Simulation summary

| compound | space group | case | theory | result |
|---|---|---|---|---|
| Zr$_5$Te$_6$ | No. 164 | - | MS1 | DOS within ~0.4 eV of E$_F$ 0.566 states/eV per atom |
| Sn$_3$InAu$_4$Sr$_2$ | No. 21 | substitutional Ga impurity at the Au site ($\mathrm{Ga_{Au}}$) (site 2 of 3), 1 out of 12 | DFT-r2SCAN | DOS within ~0.4 eV of E$_F$ 0.355 states/eV per atom |
| Hf3S4Te2 | P-3m1 | neutral Te vacancy, 36-atom cell | rVV10 | DOS within ~0.4 eV of E$_F$ 0.320 states/eV per atom |
| La4AlSbSeS | P-1 | - | DFT-HSE06 | DOS within ~0.4 eV of E$_F$ 0.377 states/eV per atom; energy relative to the composition-weighted average of La$_4$AlSbSe$_2$ and La$_4$AlSbS$_2$ in their P2/m forms 4.494 meV/atom |